Calculated properties

Calculations on Cu2CdSnTe4 (I-42m) with r2SCAN yield a calculated band gap of 0.2 eV.

With r2SCAN+U fit to orders, Monte Carlo, we obtain for F6 Fe2 Ni1 (C2/m) (transition: Curie) a Curie temperature by the fit to orders of 33 K.